Simulation summary

Zr2CdN (space group Cmcm) / rev-vdW-DF2 / electronic DOS in a window of about ±0.2 eV centered on the Fermi energy: 0.534 states/eV per atom
W₂PtRu (space group Amm2) / vdW-DF3-opt2 / electronic DOS in a window of about ±0.2 eV centered on the Fermi energy: 0.876 states/eV per atom
hexagonal molybdenum phosphide / GGA-PBEsol / electronic DOS in a window of about ±0.2 eV centered on the Fermi energy: 0.387 states/eV per atom / Fermi velocity averaged over the Fermi surface: 6.276 10⁵ m/s
ScPd5P (space group P4/mmm) / GGA-PBEsol / electronic DOS in a window of about ±0.2 eV centered on the Fermi energy: 0.242 states/eV per atom / Voigt–Reuss–Hill shear modulus: 67.13 GPa / Hill-averaged Young's modulus: 179.3 GPa / C11: 257.1 GPa / C12: 168.9 GPa / C13: 124.5 GPa
Ti₂N (dititanium nitride) (space group P3̄m1), +3.6% shear strain between [11-20] and [1-100] / r²SCAN+rVV10 / electronic DOS in a window of about ±0.2 eV centered on the Fermi energy: 0.920 states/eV per atom / Fermi velocity averaged over the Fermi surface: 2.397 10⁵ m/s / E_strained − E_unstrained: 7.871 meV atom⁻¹ / shear stress: 5.795 GPa
Mg₆AuZn (space group I4/mmm) / BLYP / electronic DOS in a window of about ±0.2 eV centered on the Fermi energy: 0.383 states/eV per atom
Si₂CGe (space group Pmn2₁), +2.4% uniaxial strain along [010], other dimensions held / GGA-PBEsol / electronic DOS in a window of about ±0.2 eV centered on the Fermi energy: 0.188 states/eV per atom / E_strained − E_unstrained: 6.443 meV atom⁻¹ / uniaxial stress (tension positive): 5.307 GPa
Ti₃Ta (space group Cmcm) / WC / electronic DOS in a window of about ±0.2 eV centered on the Fermi energy: 1.167 states/eV per atom
TiRuRh₂ (space group P4/mmm) / HSE06 hybrid DFT / electronic DOS in a window of about ±0.2 eV centered on the Fermi energy: 0.772 states/eV per atom / Fermi velocity averaged over the Fermi surface: 4.905 10⁵ m/s / Voigt–Reuss–Hill shear modulus: 136.4 GPa / Hill-averaged Young's modulus: 350.0 GPa / C11: 376.7 GPa / C12: 233.2 GPa
Ca3La2 (space group R-3m), at 8 GPa / r²SCAN+SOC / electronic DOS in a window of about ±0.2 eV centered on the Fermi energy: 1.214 states/eV per atom
ScRhAu₂ (space group P4/mmm), -3% uniaxial strain along [110] / AM05 / electronic DOS in a window of about ±0.2 eV centered on the Fermi energy: 0.121 states/eV per atom / uniaxial stress (tension positive): -7.287 GPa
Hf₂LiGa (space group Fm3̄m), on the lattice of Hf2CuGa / r2SCAN meta-GGA / electronic DOS in a window of about ±0.2 eV centered on the Fermi energy: 0.464 states/eV per atom / Fermi velocity averaged over the Fermi surface: 3.612 10⁵ m/s / direction-averaged Drude plasma frequency: 3.531 eV / direction-averaged ρλ: 18.03 10⁻¹⁶ Ω m²
Re₃Se₄Te₂ (space group P3̄m1) / vdW-DF2 / electronic DOS in a window of about ±0.2 eV centered on the Fermi energy: 1.063 states/eV per atom
PtCoO₂ (space group R3̄m), +1.5% shear strain between [0001] and [11-20] / GAM / electronic DOS in a window of about ±0.2 eV centered on the Fermi energy: 0.272 states/eV per atom / Fermi velocity averaged over the Fermi surface: 3.912 10⁵ m/s / E_strained − E_unstrained: 0.532 meV atom⁻¹ / shear stress: 1.094 GPa
WIr (space group I4₁/amd) / GGA-PBEsol / electronic DOS in a window of about ±0.2 eV centered on the Fermi energy: 0.775 states/eV per atom / Fermi velocity averaged over the Fermi surface: 4.988 10⁵ m/s / direction-averaged Drude plasma frequency: 6.380 eV / ab-plane unscreened plasma frequency: 5.976 eV / c-axis unscreened plasma energy: 7.120 eV / direction-averaged ρλ: 7.127 10⁻¹⁶ Ω m²
ScIrSn (space group F-43m) / vdW-DF3-opt1 / electronic DOS in a window of about ±0.2 eV centered on the Fermi energy: 1.150 states/eV per atom / Fermi velocity averaged over the Fermi surface: 3.201 10⁵ m/s